Q: What does r2SCAN meta-GGA give for CuBe (Pm-3m) (in shear on (112) along [-1-11], other stresses relaxed) (remark: the structure may change to another form before the highest stress)?
A: The interatomic distance of the Cu-Cu neighbours stretched most by the load at 31.5% strain in shear is 3.232 angstrom and the interatomic distance of the Cu-Cu neighbours stretched most by the load at 35% strain in shear is 3.284 angstrom.

Task: estimate the r2SCAN meta-GGA result for an ordered alloy with Mn on 1 of 16 Cu sites in Cu (Fm-3m) (neutral Cu15Mn cell of symmetry Im-3m, in tension along [110], other stresses relaxed).
Answer: spacing of the Cu-Cu neighbours stretched most by the load at 7.5% strain in tension 2.746 angstrom, spacing of the Cu-Cu neighbours stretched most by the load at 8.1% strain in tension 2.767 angstrom, spacing of the Cu-Cu neighbours stretched most by the load at 8.8% strain in tension 2.785 angstrom and spacing of the Cu-Cu neighbours stretched most by the load at 10% strain in tension 2.825 angstrom